{"compound": "the intermediate in the aqueous cleavage of the Si-Si bond of SiH(OSiH3)2-SiH3 (a cluster model of silicon's native oxide) by HF2⁻ with NH4⁺", "system": "3 further explicit waters, etchant at 1 mol/L, its parts already together, associative path; at this point: adduct", "method": "ωB97M-V/SMD//B3LYP-D4", "Si-Si Wiberg bond order (bond to the leaving group)": 0.92, "intrinsic atomic orbital charge on the central Si [e]": 1.24, "intrinsic atomic orbital charge on the leaving Si [e]": 0.30, "Si-F Wiberg bond order (new bond)": 0.42}
{"compound": "Si(001)-(2×1) surface terminated with hydrogen except at the reaction site", "system": "gain peak (mostly the antisymmetric Ge-H stretch of GeH3 bonded to Ge) in the infrared difference spectrum (after less before, reacting groups only, field normal to the surface, 20 cm-1 line width) of the step Ge2H6(g) → Ge2H5* + H* (at the two atoms of one dimer (bare Ge and bare Ge)), cell area 2.4 nm²", "method": "r2SCAN+rVV10", "remark": "the product may have lower forms", "harmonic wavenumber [cm-1]": 2147}
{"compound": "a-GaZnO (Ga:Zn = 5:1)", "system": "O atom (neighbours Ga at 1.87 Å (which has 4 O), Ga at 1.91 Å (4 O), Ga at 1.93 Å (4 O); 1.81 Å from the defect) at an O vacancy (charge +2; the missing O was bonded to 2 Ga and 2 Zn; nearest metals Ga at 2.2 Å, Ga at 2.4 Å, Zn at 2.5 Å, Zn at 2.7 Å and Ga at 3.0 Å), spectral broadening 1 eV, measured ZnO peak used as the energy calibration standard", "method": "r2SCAN with half a core hole", "remark": "such values missed their lab check; a learned potential made the glass; includes a lasting rearrangement of the glass", "onset of the O K-edge absorption (where the cross-section reaches 0.25 Mb) [eV]": 533.24, "centroid of the O K-edge absorption (over 528 to 548 eV) [eV]": 538.85, "peak energy of the O K-edge absorption (1st of 2 peaks) [eV]": 535.2, "peak energy of the O K-edge absorption (2nd of 2 peaks) [eV]": 537.8}
{"compound": "zinc-blende boron nitride", "system": "hydrogen-magnesium pair (Hᵢ–Mg_B), global-minimum configuration found for each charge state", "method": "HSE", "remark": "not checked against measurements", "relaxation volume (charge +1, Fermi level at the valence band top) [Å³]": 12.2, "relaxation volume (charge +1, Fermi level at the conduction band bottom) [Å³]": 12.7, "slope of the formation energy with tensile biaxial strain in the (001) plane (charge +1, Fermi level at the valence band top, minimum over orientations) [meV/%]": -502, "slope of the formation energy with tensile biaxial strain in the (001) plane (charge +1, Fermi level at the valence band top, maximum over orientations) [meV/%]": -469, "slope of the formation energy with tensile strain under uniaxial stress along [110] (charge +1, Fermi level at the valence band top, minimum over orientations) [meV/%]": -281, "slope of the formation energy with tensile strain under uniaxial stress along [110] (charge +1, Fermi level at the valence band top, maximum over orientations) [meV/%]": -226}
{"compound": "threefold-coordinated Si atom with one dangling bond and three C neighbours, near the interface between SiO₂ and 4H-SiC(11-20)", "system": "0.8 Å into the 4H-SiC from interface 1, total charge 0, reaction: Si-H + H2O → Si-OH + H2", "method": "HISS", "remark": "one path at one site in one model; more than one step, with one saddle converged; not checked against measurements", "energy of the transition state relative to the neutral passivated site alone and H2O in the gas [eV]": 1.64}
{"compound": "O vacancy with added H and OH near the interface of HfO2/SiO2 on Si(001)", "system": "in amorphous SiO₂, 0.1 Å from interface 1, where the upper (001) face of Si meets SiO₂", "method": "HSE", "remark": "one site in one model; a metastable level; a lower structure may be missing; this method missed its lab check", "transition level above valence band of Si (+2/+1) [eV]": 0.10}
{"compound": "rutile GeO2 (P42/mnm) with Ce on 6.25% of the Ge sites (2.2×10²¹ cm⁻³)", "system": "periodic array of neutral dopants, at the undoped r2SCAN lattice, site symmetry mmm, no spin-orbit coupling", "method": "TASK on r2SCAN geometries", "remark": "not checked against measurements; another form is close in energy, and other methods may prefer it", "dopant scattering potential for electrons (rms matrix element times cell volume, between states 0.90 Å⁻¹ apart and 1.89 eV from the band edge) [eV Å³]": 8}
{"compound": "Hf0.5Zr0.5O2/SiO2 on Si(001)", "system": "O atom (bonded to 2 Si at 1.63 Å with an angle of 167°; 4.5 Å from the defect's centre; 0.1 Å into the Si from the Si/SiO2 interface at the channel's lower face) at an O vacancy (charge 0; 1.7 Å into the amorphous SiO2 from the SiO2/Hf0.5Zr0.5O2 interface nearest the channel's lower face) in a stack", "method": "PBEsol ΔSCF on HSE06 geometries", "remark": "atoms' shifts narrowly missed their lab check; one small model of the interface", "core-level O 1s binding-energy shift (relative to the same atom without the defect) [eV]": -0.03, "initial-state part of the O 1s shift (relative to the same atom without the defect) [eV]": -0.02, "final-state (screening) part of the O 1s shift (relative to the same atom without the defect) [eV]": -0.01}
{"compound": "m-hafnium(IV) oxide", "system": "vacancy-tungsten pair (V_O–W_Hf), charge 0, spin 1, on the O site with 4 Hf at a mean 2.20 Å, about C1 symmetry, nucleus: O with 1 W at 2.16 Å and 3 Hf at 2.17 to 2.20 Å, 2.16 Å from the atom with the most spin", "method": "PBEsol on HSE06 geometries", "isotropic ¹⁷O hyperfine coupling a [MHz]": 1.71, "axial ¹⁷O hyperfine coupling b (A∥ = a + 2b) [MHz]": 2.23, "quadrupole coupling eQVzz/h of ¹⁷O [MHz]": -1.93, "net spin on the atom (in its Voronoi cell) [electrons]": 0.068}
{"compound": "Sc2Al", "space_group": "P63/mmc", "system": "randomly placed Al atoms on Sc sites, 5.9 per 100 lattice sites, or 9% of the Sc sites", "method": "r2SCAN on PBEsol geometries", "density of states at the Fermi level [states/(eV atom)]": 0.88}
{"compound": "alpha-quartz germanium(IV) oxide", "space_group": "P3₁21, #152", "system": "vacancy-fluorine pair (V_Ge–F_O), charge -1, atom: F with 1 Ge at 1.72 Å, part of the defect", "method": "r2SCAN ΔSCF", "remark": "such values missed their lab check, which had only other elements", "core-level F 1s binding-energy shift (relative to F on O's site at charge +1) [eV]": -3.14, "initial-state part of the F 1s shift (relative to F on O's site at charge +1) [eV]": -3.43, "final-state (screening) part of the F 1s shift (relative to F on O's site at charge +1) [eV]": 0.29}
{"compound": "gaseous ZnEt(NH2)", "system": "name: amido(ethyl)zinc", "method": "G0W0@ωB97X-D3(BJ)//ωB97X-D3(BJ)", "remark": "not checked against measurements", "binding energy of occupied level 8 (counted from the highest, with levels of like energy grouped) [eV]": 15.4, "binding energy of occupied level 9 (counted from the highest, with levels of like energy grouped) [eV]": 16.7, "binding energy of occupied level 10 (counted from the highest, with levels of like energy grouped) [eV]": 16.8, "binding energy of occupied level 11 (counted from the highest, with levels of like energy grouped) [eV]": 20.0, "binding energy of occupied level 12 (counted from the highest, with levels of like energy grouped) [eV]": 23.8, "binding energy of occupied level 13 (counted from the highest, with levels of like energy grouped) [eV]": 25.5}
{"compound": "monoclinic ZrO2", "space_group": "P21/c", "system": "Cl on O's site next to Si on Zr's site, charge 0, spin 1/2, on the O site with 3 Zr at a mean 2.09 Å, about C1 symmetry, nucleus: Zr with 6 O at 2.11 to 2.30 Å and 1 Cl at 2.54 Å, with the most spin", "method": "PBEsol on HSE06 geometries", "remark": "not checked against measurements; this charge is never the stable one", "quadrupole coupling eQVzz/h of ⁹¹Zr [MHz]": -22.2}
{"compound": "single Ne atom on freestanding graphene with one C monovacancy", "method": "rev-vdW-DF2 on r2SCAN+rVV10 geometries", "remark": "r2SCAN+rVV10 missed its lab check on the few such cases measured", "adsorption energy (in its physisorption well, negative if bound) [eV]": -0.035}
{"compound": "CH₃NC(CH₂)NCH₃* → CH₃NC(CH₂)NCH₂* + H*, Al/Cu-terminated θ-CuAl₂(101)", "method": "harmonic transition-state theory on optB88-vdW//rev-vdW-DF2", "remark": "the same calculation in rev-vdW-DF2 missed its lab check on barriers", "log10 of the forward rate constant in s⁻¹ (200 °C)": 2.1, "log10 of the forward rate constant in s⁻¹ (300 °C)": 4.1, "log10 of the forward rate constant in s⁻¹ (400 °C)": 5.4, "log10 of the backward rate constant in s⁻¹ (300 °C, per site at unit coverages)": 5.0}
{"compound": "V_O near the interface of orthorhombic Hf₀.₅Zr₀.₅O₂ with its (100) face on amorphous Al₂O₃", "system": "3.9 Å from interface 2 in a-Al₂O₃, coordinated by 3 Al", "method": "HSE", "remark": "one site in one model; a metastable level; a nearby site is lower; a lower state of another sort isn't counted; includes a wider rearrangement of the stack; not converged with the cell's size; a lower structure may be missing; this method missed its lab check; includes rebonding", "vertical level above valence band of orthorhombic Hf0.5Zr0.5O2 (charge +1 to +2) [eV]": 1.99, "relaxation energy after the vertical transition (charge +1 to +2) [eV]": 3.12, "mass-weighted displacement ΔQ between the charge states (+2/+1) [amu^½ Å]": 18.2}
{"compound": "a-InGaO (In:Ga = 1:1)", "system": "O atom (neighbours Ga at 2.01 Å (which has 5 O), In at 2.12 Å (5 O), In at 2.16 Å (5 O), In at 2.32 Å (5 O); 2.4 Å from the defect) at an O vacancy (charge +2; the missing O was bonded to 1 In and 2 Ga; nearest metals Ga at 1.9 Å, Ga at 2.1 Å, In at 2.4 Å, In at 3.4 Å and In at 3.6 Å)", "method": "HSE06 on r2SCAN geometries", "remark": "such values missed their lab check; a learned potential made the glass", "quadrupole coupling C_Q of ¹⁷O [MHz]": -1.76, "field-gradient asymmetry η": 0.68}
{"compound": "p(2×2) asymmetric-dimer phase of clean Si₀.₅Ge₀.₅(100)", "system": "surface Si atom (bonded to 3 Ge, and to C of the adsorbate; 0.4 Å below the adsorbate-free surface's top heavy atom) beside reacted GaEt3 (split into C4H10Ga (on Ge) and C2H5 (on Si)), surface concentration Γ = 0.82 nm⁻²", "method": "HSE06 ΔSCF on r2SCAN+rVV10 geometries", "remark": "its lab check passed, but had no case like this; one random arrangement of the alloy; other products may be lower", "core-level Si 2p3/2 binding energy (from the vacuum level of the adsorbate-free surface, calibrated to one measured line) [eV]": 104.26, "core-level Si 2p3/2 binding-energy shift (relative to the substrate's own line) [eV]": 0.04}
{"compound": "adsorbate-free Cu(110) surface", "system": "ordered monolayer of the phosphonic acid C18H39O3P (R-PO(OH)2 → RPO3H* + ½ H2, R = octadecyl), grafting density 4.46 molecules/nm², 2 per simulation cell", "method": "BEEF-vdW on rev-vdW-DF2 geometries", "remark": "this kind of calculation missed its lab check; such changes were mostly too negative; a thicker slab binds a little more weakly", "change in work function on coating [eV]": -0.31}
{"compound": "N_O + H near the interface of amorphous HfO₂ on amorphous InGaZn₄O₇", "system": "in the amorphous InGaZn₄O₇, 2.7 Å away from interface 1", "method": "TASK", "remark": "one site in one model; one charge is only metastable; the glass itself may hold the carrier; the passivant doesn't stay bonded at the defect; includes a wider rearrangement of the stack; an unsure charge correction; its depth differs with its charge; the same calculation in HSE06 missed its lab check", "transition level above valence band of amorphous InGaZn4O7 (+6/+5) [eV]": -0.16, "transition level above valence band of amorphous InGaZn4O7 (+4/+3) [eV]": 2.75}
{"compound": "an O vacancy with added F near the interface of SiO2 on Si0.75Ge0.25(001) strained to Si", "system": "5.6 Å into the amorphous SiO2 from interface 1", "method": "HSE", "remark": "one site in one model", "net spin moment (charge state +1) [μB]": 0.00, "length of the F atom's shortest bond, to Si (charge state +1) [Å]": 1.764, "intrinsic atomic orbital (IAO) charge of the F atom (charge state +1) [e]": -0.46}
{"compound": "short-circuited Ru(0001)/wurtzite AlN(0001)/Ru(0001) capacitor", "system": "8 cation planes thick, hcp Ru strained to fit the film, abrupt single-domain model, with 2/3 N added for each outermost cation at its top interface, polarized away from the top interface", "method": "TASK on r2SCAN+rVV10 geometries", "remark": "not checked against measurements; sensitive to the k-mesh in the reference capacitor", "shift of the top interface's electron barrier from the stoichiometric interface's [eV]": -1.32}
{"compound": "beta-Ga₂O₃ (C2/m) containing 1.6×10²¹ manganese atoms per cubic centimeter in place of 4.17% of its gallium atoms", "system": "periodic neutral impurity centers of C_1h symmetry, 6 O in the first coordination shell, pristine r2SCAN lattice vectors, non-SOC calculation", "method": "HSE06 on r2SCAN geometries", "remark": "not checked against measurements; another form is close in energy, and other methods may prefer it", "mean energy of the third-lowest minority-spin Mn d level in the conduction band (above the valence band edge) [eV]": 7.29, "bottom of the third-lowest minority-spin Mn d level in the conduction band (above the valence band edge) [eV]": 7.04, "top of the third-lowest minority-spin Mn d level in the conduction band (above the valence band edge) [eV]": 7.40, "filling of the third-lowest minority-spin Mn d level in the conduction band [%]": 0.0, "share on Mn of the third-lowest minority-spin Mn d level in the conduction band [%]": 66}
{"compound": "a-SiO_x with x = 1.75 (simulation cell: Si₄₀O₇₀)", "system": "one N2 molecule, lowest-energy site in one cell, centered 3.39 Å from the nearest atom of the pristine glass, shortest contact N–O 3.22 Å", "method": "PBE0-D3(BJ) on r2SCAN+rVV10 geometries", "remark": "not checked against measurements; the glass is a bond-switching model", "solution energy (from the free gas, negative if bound) [eV]": -0.32}